DFT results

With GGA-PBEsol, we obtain for a neutral Mg-on-Zn antisite in MgZn2O3 in P-3m1 (under +3% of biaxial strain in the (0001) plane ({111} on the underlying cubic axes), 24-atom cell, from the pure elements) an E_form of -2.8 eV.
With GGA-PBE, we obtain for the (11-20) surface of TeO3 in R-3c (10.1 Å film) a CBM depth below vacuum of 8.3 eV.
Calculations on the (110) surface of NbP in I41md (8.2 Å film) with r2SCAN+rVV10 (remark: doubtful: it includes the strain energy of another functional's geometry) yield a surface energy σ of 2.5 J/m^2.
With GGA-PBEsol, we obtain for the tetragonal ordered Sc0.5Ga0.25Al0.25N(110) surface in P4/mmm (slab thickness = 6.5 Å) a mean nearest-neighbour distance of 2.067 Å, a height difference between the highest and lowest nuclei in the film of 4.365 Å and a shortest interatomic distance of 1.943 Å.
Calculations on an isolated sheet of TiZrPTe2 with GGA-PBEsol yield a lattice parameter along the a axis of 3.686 Å and a thickness between the outermost atoms of 6.458 Å.
Calculations on a neutral Mg vacancy in MgCdZnO3 in P3m1 (24-atom cell, from the pure elements) with GGA-PBE yield an E_form of 8.0 eV.
With vdW-DF2, we obtain for PbFCl-type SrFCl a calculated smallest direct gap of 6.123 eV.
With GGA-PBEsol, we obtain for the orthorhombic PtAgCu2(110) surface in Pmm2 (slab thickness = 8.8 Å) a work function of 5.0 eV.
With GGA-PBEsol, we obtain for monoclinic RuNiGeSi in P21 a compression modulus of 203 GPa.
Experimentally, MnSO4 (Cmcm) has a formation enthalpy of -254.6 kcal/mol, or -1.8401 eV/atom (298 K, evaluated from literature data). With LDA, we obtain for α-manganous sulfate (remark: doubtful: it includes the strain energy of another functional's geometry) a ΔEf of -1.7 eV atom⁻¹.
Calculations on tetragonal ZrSn2GeO8 in I-4 with rigid-ion Morse (force field) yield a volume per atom of 11 Å³ per atom.
With SevenNet-l3i5+D3(BJ) (machine-learned potential), we obtain for monoclinic ordered Sc0.25Al0.75N in Cm a volume per atom of 11 Å³ per atom.
With HSE, we obtain for a (010) film of ZrSi (about 10 Å thick, with Pt for the outermost Zr) (remark: doubtful: this k-mesh is coarse for a metal) a work function of 5.1 eV.
Calculations on the (0001) surface of In3Sr in P63/mmc (7.5 Å film) with PBE+D3(BJ) yield a work function of 3.0 eV.
With PBE+D4, we obtain for cubic ordered Al0.75In0.25P in P-43m a volume per atom of 21 Å³ per atom.
With GGA-PBE, we obtain for the tetragonal GeSc2Te4(100) surface in I-4m2 (slab thickness = 5.9 Å) a CBM depth below vacuum of 4.2 eV.